Ge vacancy near the interface of coherently strained Si0.5Ge0.5 on a Si(001) substrate, 7.8 Å deep in Si0.5Ge0.5 from interface 1, site coordinated by 2 Ge and 2 Si; TASK (remark: one site in one model; a nearby site is lower; a lower state of another sort isn't counted; the same calculation in HSE06 missed its lab check); (0/-1) charge transition level above the VBM of Si0.5Ge0.5: 0.21 eV; (-1/-2) charge transition level above the VBM of Si0.5Ge0.5: 0.27 eV
a Si dangling bond (backed by three O) near the interface of SiO2 on Si0.5Ge0.5(001) strained to Si, 3.2 Å into the amorphous SiO2 from interface 2; r²SCAN (remark: one site in one model; one charge is only metastable; the same calculation in HSE06 missed its lab check); (+1/0) charge transition level above the VBM of Si0.5Ge0.5: -0.76 eV; (0/-1) charge transition level above the VBM of Si0.5Ge0.5: 0.74 eV
silicon dangling bond backed by two Si and one Ge near the interface of HfO2/SiO2 on Si0.5Ge0.5(001) biaxially strained to Si, depth 0.6 Å in Si0.5Ge0.5, interface 4 = lower (001) Si0.5Ge0.5 face meeting SiO2; TASK (remark: one site in one model; one charge is only metastable; the same calculation in HSE06 failed its lab check on Si and SiC); (+1/0) charge transition level above the VBM of Si0.5Ge0.5: -0.55 eV